First-principles data

- Na2PtF6 (P42/mnm): r2SCAN meta-GGA field gradient Vzz (Na) 0.40 ×10²¹ V/m², field gradient's asymmetry (Na) 0.53, quadrupole coupling size (Na) 1.01 MHz, highest NQR line (Na) 0.529 MHz
- Ba12Sr3Ca (P4/mmm): r2SCAN meta-GGA bulk modulus 10 GPa
- Ca2MgRhO6 (C2/m): r2SCAN meta-GGA net magnetic moment 0.0 μB per atom
- V<sub>2</sub>O<sub>5</sub> (No. 43): r2SCAN meta-GGA hole mass (along c) 7.5 m_e, hole mass (along a) 10 m_e, hole mass (along b) 28 m_e